Co4PdCu [Cm, no. 8]
functional: DFT (PBEsol)
mass density: 9.879 g cm⁻³
mean nearest-neighbour distance: 2.457 Å
cell length a: 8.387 Å
lattice constant b: 2.546 Å
c lattice constant: 7.047 Å
β angle of the conventional unit cell: 115.0 degrees

Ti2TaMoC3 [P-1, no. 2]
functional: r2SCAN meta-GGA
maximum first-shell bond length around carbon: 2.236 Å

Ni2Cu2Al3 [I4mm, no. 107], under biaxial strain of +2.4% in the (001) plane, other dimensions fixed
functional: r2SCAN meta-GGA
DOS near EF (about ±0.2 eV): 0.338 states/eV per atom
energy relative to the unstrained structure: 13.44 meV/atom
average of the two in-plane principal stresses (tension taken as positive): 7.092 GPa

Mg3Cd4Se7 [R3m, no. 160]
functional: r2SCAN meta-GGA
elastic constant C13: 34.82 GPa
elastic constant C33: 82.69 GPa
elastic constant C44: 14.02 GPa
Poisson's ratio (Hill): 0.356
isotropic aggregate VP: 3.960 km/s
transverse sound velocity vt of the polycrystalline aggregate: 1.874 km/s